Q: What does ωB97X-D3(BJ) give for the gas-phase abstraction Ir(EtCp)(CO)2 + O → Ir(cyclo[C(CH2CH2)CHCHCHCH])(CO)2 + OH?
A: The bond length r(C–H) (reactant 1, reacting bond) is 1.10 angstrom, the Mayer bond order in reactant 1 of the C–H bond involved in the reaction is 0.97, the Hirshfeld stockholder charge of the first reactant's iridium atom is 0.04 e and the Hirshfeld (stockholder) charge on the carbon atom at the site of reaction in the first reactant is -0.12 e.

Task: estimate the ωB97X-D3(BJ) result for the homogeneous gas-phase step Ir(Me-amd)(CO)2 + Cl ⟶ Ir(CH3NC(CH3)NCH2)(CO)2 + HCl, with Me-amd = N,N'-dimethylacetamidinate (Me-amd: N,N'-dimethylacetamidinate).
Answer: bond length r(C–H) (reactant 1, reacting bond) 1.10 angstrom, Mayer bond order in reactant 1 of the C–H bond involved in the reaction 0.95, Hirshfeld stockholder charge of the first reactant's iridium atom 0.06 e and Hirshfeld (stockholder) charge on the carbon atom at the site of reaction in the first reactant -0.07 e

Task: estimate the ωB97X-D3(BJ) result for Ir(Me-amd)(CO)2 + NH2 → Ir(CH3NC(CH2)NCH3)(CO)2 + NH3 in the gas phase (Me-amd: N,N'-dimethylacetamidinate).
Answer: bond length r(C–H) (reactant 1, reacting bond) 1.10 angstrom, Mayer bond order in reactant 1 of the C–H bond involved in the reaction 0.94, Hirshfeld stockholder charge of the first reactant's iridium atom 0.06 e and Hirshfeld (stockholder) charge on the carbon atom at the site of reaction in the first reactant -0.10 e

Task: estimate the ωB97X-D3(BJ) result for the Sn(CH3)4 + O → Sn(CH2)(CH3)3 + OH abstraction transition state in the gas phase (triplet pathway).
Answer: bond-breaking C···H distance 1.29 angstrom, C-H Mayer bond order (breaking bond) 0.56, length of the developing oxygen–hydrogen bond 1.24 angstrom and Mayer bond order of the incipient O···H bond 0.48

Q: What does ωB97X-D3(BJ) give for the product complex of the gas-phase abstraction Al(CH3CH(CH3)O)(CH3)2 + NH2 → Al(CH3CH(CH2)O)(CH3)2 + NH3 (multiplicity = 2)?
A: The distance between the C and H atoms whose bond is broken in the reaction is 2.47 angstrom, the MBO of the C–H bond that breaks in the reaction is 0.08, the r_N–H (bond formed during the reaction) is 1.02 angstrom and the Mayer bond order of the N–H bond formed in the reaction is 0.94.

Task: estimate the ωB97X-D3(BJ) result for the abstraction reaction SiCl(CH3)3 + CH3 → SiCl(CH2)(CH3)2 + CH4 in the gas phase.
Answer: bond length r(C–H) (reactant 1, reacting bond) 1.10 angstrom, Mayer bond order in reactant 1 of the C–H bond involved in the reaction 0.93 and Hirshfeld (stockholder) charge on the carbon atom at the site of reaction in the first reactant -0.24 e